{"formula": "Pb2HfSnO6", "sg": "Pmm2", "xc": "SevenNet-l3i5 (machine-learned potential)", "E_f [eV per atom]": -1.98}
{"formula": "hexagonal GaAlNSb", "sg": "P-6m2", "xc": "DFT-PBE", "E_f [eV per atom]": 0.78}
{"formula": "GdIrSi3", "sg": "I4mm", "xc": "MACE-MPA-0 (machine-learned potential)", "E_f [eV per atom]": -0.82}
{"formula": "Hf2ZrSiO8", "sg": "Pmm2", "xc": "AM05", "remark": "doubtful: it includes the strain energy of another functional's geometry", "E_f [eV per atom]": -3.13}
{"formula": "tetragonal TiZrC2 (titanium zirconium carbide)", "sg": "P4/mmm", "xc": "DFT-PBE", "E_f [eV per atom]": -0.81}
{"formula": "tetragonal BaCd2PAs", "sg": "P4mm", "xc": "DFT (r2SCAN)", "E_f [eV per atom]": -0.64}
{"formula": "monoclinic Ge3C5", "sg": "Cm", "xc": "DFT (LDA)", "E_f [eV per atom]": 1.06}
{"formula": "monoclinic Ni3CoB4 (nickel cobalt boride)", "sg": "Pm", "xc": "DFT-PBE", "remark": "doubtful: it includes the strain energy of another functional's geometry", "E_f [eV per atom]": -0.26}